Task: estimate the HSE12s result for YSc2AlC (space group P4/mmm).
Answer: density of states within about 0.4 eV of the Fermi energy 0.184 states/eV per atom

Task: estimate the GGA-PBEsol result for the (100) facet of InGa2P3 (space group C2) (t_film = 11.8 Å).
Answer: VBM depth below vacuum 5.20 eV

Q: What does r2SCAN+rVV10 give for HfNiSi3 (space group Cmmm)?
A: The heat of formation is -0.56 eV per atom.

Q: What does r²SCAN give for the (101) facet of Ba4Sr4Ca5 (space group I4/m) (t_film = 11.0 Å)?
A: The density of states within about 0.2 eV of the Fermi energy is 1.414 states/eV per atom.

Task: estimate the PBEsol+D3(BJ) result for Cu6SnO8 (space group Fm-3m).
Answer: density of states within about 0.4 eV of the Fermi energy 0.439 states/eV per atom

Q: What does GGA-PBEsol give for a neutral vacancy on the Cu sublattice (VCu) in Ni7Cu2 (space group P-31m) (27-atom supercell, Ni-rich conditions)?
A: The defect formation energy is 1.72 eV.

Q: What does optB88-vdW give for K2AgCuF6 (space group I4/mmm)?
A: The density of states within about 0.4 eV of the Fermi energy is 0.323 states/eV per atom.

Task: estimate the GW (G₀W₀@r2SCAN) result for Pb4MgS3Se2 (space group I4mm).
Answer: theoretical band gap E_g 1.32 eV

Q: What does r²SCAN give for GaAl4AsSb4 (space group Imm2)?
A: The heat of formation is -0.30 eV per atom.

Task: estimate the HSE result for Zr substituting for Hf in HfNb2P (space group Cmcm) (1 in 6).
Answer: substitution energy E_sub -0.12 eV

Q: What does WC give for a Bi substitutional on Zr (BiZr) in barium zirconate (space group I4/mcm) (1 of 8 replaced) (remark: doubtful)?
A: The total spin magnetic moment of the cell is 0.101 μ_B and the maximum local spin moment is 0.019 μ_B.

Task: estimate the GGA-PBEsol result for the (100) facet of LaIr2Al2 (space group P4/nmm) (t_film = 6.4 Å).
Answer: work function 4.06 eV

Q: What does GGA-PBEsol give for a slab model of the (001) surface of Pd2AuCu2 (t_film ≈ 9 Å, surface ∥ parent {110}_tet)?
A: The density of states within about 0.2 eV of the Fermi energy is 0.489 states/eV per atom.

Q: What does r2SCAN+SOC give for a neutral vacancy on the Ta sublattice (VTa) (14-fold site) in Ta3Cu2 (space group I4/mmm) (25-atom supercell, Cu-rich conditions) (remark: doubtful: it includes the strain energy of another functional's geometry)?
A: The defect formation energy is 3.14 eV.

Q: What does SevenNet-l3i5 (machine-learned potential) give for Ti3VO6 (space group R3)?
A: The Hill shear modulus is 40.24 GPa, the Hill Young's modulus E_H is 111.7 GPa, the maximum zone-centre vibrational frequency of the computational cell is 489.8 1/cm, the mixing enthalpy with respect to R-3c V2O3 and R-3c Ti2O3 is -42.21 meV/atom, the polycrystalline Poisson's ratio ν (Hill average) is 0.388 and the polycrystalline longitudinal sound velocity is 6.956 km/s.

Q: What does GGA-PBEsol give for Hf substituting for Ti (14-fold site) in Ti2Sn (space group P63/mmc) (1 in 24)?
A: The density of states within about 0.4 eV of the Fermi energy is 0.892 states/eV per atom.

Task: estimate the PET-OMat-S+D3(BJ) (machine-learned potential) result for Mg4Zn4TeSe7 (space group Pm).
Answer: compression modulus 53 GPa

Q: What does rVV10 give for HfVS2Se2 (space group Pm)?
A: The V/N is 21.8 Å3/atom.

Task: estimate the PET-OMat-S (machine-learned potential) result for the (110) facet of Hf3Cu (space group P4/mmm) (t_film = 11.0 Å).
Answer: surface formation energy 1.65 J m⁻²

Q: What does mBEEF give for the (10-11) facet of Cr8Ru5 (space group R-3m) (t_film = 7.9 Å)?
A: The work function is 4.44 eV.

Task: estimate the SevenNet-0 (machine-learned potential) result for anti-K2NiF4-type K4OBr2.
Answer: heat of formation -1.55 eV per atom

Task: estimate the MS2 result for Rb4TeSSe4 (space group Cm) (remark: doubtful: it includes the strain energy of another functional's geometry).
Answer: mixing enthalpy with respect to Cmc21 Rb2TeSe2 and Cmc21 Rb2SSe2 2.280 meV/atom

Q: What does r²SCAN give for NaAgF2 (space group C2/m)?
A: The V/N is 15.0 Å3/atom.

Task: estimate the DD-r2SCANH result for a neutral vacancy on the N sublattice (VN) (site 2 of 6) in ScGa2Al3N6 (space group P3m1) (supercell size: 36 atoms).
Answer: theoretical gap between the highest occupied and lowest unoccupied levels 1.655 eV, total spin magnetic moment of the cell 1 μ_B and maximum local spin moment 0.151 μ_B

Task: estimate the LDA (VWN) result for Pt4NiGa (space group Cmmm).
Answer: total magnetic moment per atom 0.03 Bohr magnetons per atom

Task: estimate the DFT-LDA result for SnTaVS6 (space group Cm).
Answer: density of states within about 0.2 eV of the Fermi energy 0.495 states/eV per atom, spin polarization near the Fermi level 45.86 % and maximum local spin moment 1.238 μ_B

Q: What does HSEsol give for a Ta substitutional on Zr (TaZr) in ZrZn3 (space group Pm-3m) (1 of 8 replaced)?
A: The density of states within about 0.4 eV of the Fermi energy is 0.491 states/eV per atom.

Q: What does GGA-PBEsol give for SrEuCa12 (space group R-3)?
A: The total magnetic moment per atom is 0.56 Bohr magnetons per atom.

Q: What does PET-OMAD-S (machine-learned potential) give for a Ga substitutional on Bi (GaBi) in Y2BiO2 (space group I4/mmm) (1 of 5 replaced)?
A: The substitution energy E_sub is 1.23 eV.

Task: estimate the HSE result for the (11-20) surface of MgCuP (space group P63mc) (3.9 Å film).
Answer: average nearest-neighbor distance 2.423 Å, height difference between the highest and lowest nuclei in the film 2.155 Å and minimum atomic pair distance r_min 2.416 Å

Task: estimate the Hartree-Fock result for PbBi2Te3Se (space group Pm).
Answer: theoretical band gap E_g 5.45 eV

Q: What does r²SCAN give for the (11-20) facet of NiAgCu4Al2 (space group R3m) (t_film = 8.3 Å)?
A: The theoretical band gap E_g is 0.00 eV.